| Formula | Space group | Case | Theory | Remark | ρλ along the c-axis [10⁻¹⁶ Ω m²] |
|---|---|---|---|---|---|
| tetragonal CuCaSrBa2 | P4/mmm | on the lattice of Ba2SrCaAg | r2SCAN | - | 37.57 |
| tetragonal InTa3 | P4/mmm | - | r2SCAN | - | 25.51 |
| tetragonal ZrTiGe | I4/mmm | on the lattice of TiVGe | r2SCAN | - | 18.27 |
| Lu3N2 | P-3m1 | - | PBEsol | - | 99.82 |
| tetragonal NiBaGe | P4/nmm | - | PBEsol | doubtful: two programs disagree under PBEsol | 58.98 |
| tetragonal Ga2SrBaSi2 | P4mm | - | r2SCAN | - | 123.4 |
| trigonal Ga2Pt2ScCa | P-3m1 | on the lattice of SrScPt2Ga2 | PBEsol | - | 20.88 |
| rhombohedral Zn3AuAl2 | R-3m | - | PBEsol | - | 6.723 |
| tetragonal Ni2InSi2 | I4/mmm | on the lattice of MgNi2Si2 | r2SCAN | - | 8.149 |
| tetragonal iridium oxide (IrO2) | P42/mnm | - | r2SCAN | - | 15.82 |
| tetragonal SnIn | P4/mmm | - | r2SCAN | - | 8.541 |
| PtAg5 | P-6m2 | - | r2SCAN | - | 16.54 |
| tetragonal GaNb2Hf2 | I4/mmm | - | r2SCAN | - | 19.06 |
| tetragonal LaMg | P4/nmm | - | PBEsol | - | 12.68 |
| SrGaN | P4/nmm | - | PBEsol | - | 51.96 |
| trigonal BaAl2SiSn | P3m1 | - | r2SCAN | - | 135.0 |
| tetragonal Al3Cu2Nb | P4/mmm | - | r2SCAN | - | 15.37 |
| Rh2CoAl3 | P-3m1 | - | r2SCAN | - | 18.19 |
| TiGe | P4/mmm | - | r2SCAN | - | 14.34 |
| rhombohedral Cu3Se2 | R32 | on the lattice of Pd3Se2 | PBEsol | - | 12.42 |
| tetragonal WVTi2N2 | P4mm | - | r2SCAN | - | 37.10 |
| tetragonal Ru3Mo2 | I4/mmm | - | PBEsol | - | 9.624 |
| tetragonal Sn2Cd2Sr | I4/mmm | - | PBEsol | - | 13.52 |
| tetragonal Pt2WTi3 | P4/mmm | - | r2SCAN | - | 14.87 |